Computed values

[r2SCAN+rVV10] alpha-cristobalite SiO₂ (101) surface, single silanol coverage 4.9 /nm², reaction O-H* + Hf(NEtMe)4 → O-Hf(NEtMe)3* + HNEtMe (first ligand exchange), lateral cell area of 1.63 nm² (remark: this method missed its lab check on barriers; a barrierless path may exist; a lower path may exist): activation barrier relative to the adsorbed state = 0.01 eV, TS energy vs. separated reactants = -1.24 eV